formula; space group; system; functional; remark; result
triclinic CaSi2O5; -; F substitutional on O, site 2i at 0.07 0.2 0.39; HSE06; -; "trap level Et − Ev (+1/−1) 5.20 eV; trap depth Ec − Et (+1/−1) 1.74 eV"
SrY2O4; Cmcm; Zr on Y's site; r2SCAN with HSE06 band edges; further charges may be stable; "trap level Et − Ev (+1/0) 4.08 eV; trap depth Ec − Et (+1/0) 0.62 eV"